Computed values

compound & symmetry & case & method & remark & density [g cm⁻³] & mean nearest-neighbour (NN) spacing [angstrom] & shortest Al nearest-neighbour distance [angstrom] & distance from Al to its farthest first-shell neighbor [angstrom] & strain component in the direction normal to (110) [%] \\
\hline
cubic Ru-Fe-Al compound Ru$_2$FeAl & Fm$\bar{3}$m, no. 225 & -0.8% biaxial strain in the (110) plane & DFT (PBEsol) & not the ground state & 9.325 & 2.533 & 2.535 & 2.555 & 0.543 \\